DFT results

compound	symmetry	case	functional	remark	⁸⁹Y HFC principal value (smallest in magnitude) [MHz]	⁸⁹Y principal hyperfine coupling constant (intermediate in magnitude) [MHz]	⁸⁹Y hyperfine A-tensor eigenvalue of largest magnitude [MHz]
cubic yttrium sesquioxide	Ia-3, #206	Zn_Y, charge 0, spin 1/2, on the Y site with 6 O at a mean 2.28 Å, about C1 symmetry, nucleus: Y with 6 O at 2.25 to 2.29 Å, 2.26 Å from the atom with the most spin	HSE06	a lower, rearranged state exists; the isotropic part lacks core polarization	7.88	8.17	8.54